DFT results

TlIr$_{3}$Sb$_{2}$Te$_{6}$ (space group C2/m, no. 12), temperature: 300
functional: Boltzmann equation in the hybrid HSE06
remark: k-mesh untested
HSE06-BTE ⟨κ$_{l}$⟩ at 300 K: 2.28 W/(m K)
lattice contribution to the thermal conductivity at 300 K, minimized over direction (Boltzmann equation, HSE06 hybrid functional): 0.60 W/(m K)
lattice thermal conductivity anisotropy ratio κ$_{max}$/κ$_{min}$ at 300 K (BTE, HSE06): 8.16